chalcopyrite BeGeAs2 by PET-MAD-S 1.6 (machine-learned potential) => bulk modulus 70 GPa